compound & space group & system & functional & remark & result \\
\hline
HfZrTi2Si4 (hafnium zirconium titanium silicide) & #6 & ε_biax = +1% in the (001) plane & r2SCAN+rVV10 & - & D(E) averaged from about 0.2 eV below to about 0.2 eV above EF 0.265 states/eV per atom \\
SnGe7 (tin germanide) & #38 & -1% strain applied along the [100] axis & DFT-PBEsol & - & D(E) averaged from about 0.2 eV below to about 0.2 eV above EF 0.051 states/eV per atom; ΔE vs. the undeformed cell 0.809 meV atom⁻¹; uniaxial stress (tension positive) -0.938 GPa \\
CsCl-type MgPd & - & +3% axial strain along [001] at fixed cross-section & DFT-PBEsol & - & D(E) averaged from about 0.2 eV below to about 0.2 eV above EF 0.417 states/eV per atom; uniaxial stress (tension positive) 2.139 GPa \\
TiWO5 (titanium tungsten oxide) & #38 & -3.6% biaxial strain in (001), no Poisson relaxation & RPBE & - & D(E) averaged from about 0.2 eV below to about 0.2 eV above EF 0.090 states/eV per atom \\
ZrTa4C5 (zirconium tantalum carbide) & #12 & +2.4% biaxial strain in (001), no Poisson relaxation & DFT (LDA) & - & D(E) averaged from about 0.2 eV below to about 0.2 eV above EF 0.309 states/eV per atom \\
MoCo2B4 & Immm & +3% biaxial strain in the (010) plane, other dimensions held & vdW-DF-cx & - & D(E) averaged from about 0.2 eV below to about 0.2 eV above EF 0.297 states/eV per atom; ΔE vs. the undeformed cell 32.54 meV atom⁻¹; mean in-plane stress (negative in compression) 19.85 GPa \\
MoPN3 & #38 & - & DFT-PBEsol & doubtful & D(E) averaged from about 0.2 eV below to about 0.2 eV above EF 0.182 states/eV per atom \\
kotulskite (palladium monotelluride) & - & - & DFT-r2SCAN & - & D(E) averaged from about 0.2 eV below to about 0.2 eV above EF 0.474 states/eV per atom; mean magnitude of the group velocity on the Fermi surface 5.948 10⁵ m/s \\
HfTi3Si4 (hafnium titanium silicide) & #25 & - & DFT (LDA) & - & D(E) averaged from about 0.2 eV below to about 0.2 eV above EF 0.554 states/eV per atom \\
Cu3Au-type TaIr3 & - & - & revPBE & - & D(E) averaged from about 0.2 eV below to about 0.2 eV above EF 0.367 states/eV per atom; mean magnitude of the group velocity on the Fermi surface 5.977 10⁵ m/s; Hill shear modulus 205.6 GPa; VRH Young's modulus 506.5 GPa; C11 522.3 GPa; C12 211.0 GPa \\
hexagonal hafnium diboride & - & - & MS2 & - & D(E) averaged from about 0.2 eV below to about 0.2 eV above EF 0.095 states/eV per atom \\
Ti2HfMoC4 (titanium hafnium molybdenum carbide) & #12 & - & DFT-PBEsol & - & D(E) averaged from about 0.2 eV below to about 0.2 eV above EF 0.326 states/eV per atom \\